Calculated properties

| Compound | System | Functional | Remark | Result |
|---|---|---|---|---|
| reaction Ti(N(CH3)2)(Cp)* → Ti(N(CH3)2)* + (Cp)* on Si/Ti-terminated C54-TiSi2(131) (axes a < b < c) | - | RPBE//rev-vdW-DF2 | this method puts whole depositions too far uphill | reaction energy for separately adsorbed reactants and products 0.93 eV |
| AlBrCl2(ads) → AlCl2(ads) + Br(ads) on Al-terminated γ-TiAl(110) | - | optB88-vdW//rev-vdW-DF2 | this method puts whole depositions too far uphill | reaction energy for separately adsorbed reactants and products 0.12 eV |
| cyclo[C(CH2CH3)(O)CCHCHCHCH]* + * → cyclo[C(CH2CH3)(O)CCCHCHCH]* + H* over Mo(321) | - | rev-vdW-DF2 | not checked against measurements | reaction energy for separately adsorbed reactants and products -0.73 eV |
| hydroxylated monoclinic ZrO2(-111), with 4.5 bridging OH per nm² | reaction Ru(tmm)(CO)3 → Ru(tmm)(CO)2* + CO (Ru(tmm)(CO)3 = tricarbonyl(trimethylenemethane)ruthenium) at a full inhibitor layer of butanethiol (bound by BuSH + OH* → C4H9S* + H2O; 3.0 per nm²), 1.33 nm² cell | rev-vdW-DF2//r²SCAN+rVV10 | not checked against measurements; a spectator ligand has slipped on or left its metal; the separated products may be too high | ΔEr for non-interacting reactants going to non-interacting products 1.55 eV |
| W (110), bare | reaction BuCCH → C6H9* + H* (by C-H scission; BuCCH = 1-hexyne), 1.13 nm² of surface per supercell | r²SCAN+rVV10 | not checked against measurements | reaction energy from the separated reactants to the adsorbed products -5.21 eV |
| splitting of chemisorbed Al(CH3)ClI into adsorbed Al(CH3)I and a chlorine adatom on Al-terminated Al3Ti(110) | - | optB88-vdW//rev-vdW-DF2 | this method puts whole depositions too far uphill | reaction energy for separately adsorbed reactants and products 0.20 eV |
| reaction of adsorbed SiF with adsorbed H to form adsorbed HF and adsorbed Si on rhodium (211) | - | optB88-vdW//rev-vdW-DF2 | not checked against measurements | reaction energy for separately adsorbed reactants and products 1.65 eV |
| the reaction Ta((CH3)3CN)(N(CH3)2)2N* → Ta((CH3)3CN)(N(CH3)2)N* + N(CH3)2* on N-terminated ε-TaN(10-11) | - | r²SCAN+rVV10//rev-vdW-DF2 | this method puts whole depositions too far uphill | reaction energy for separately adsorbed reactants and products -1.02 eV |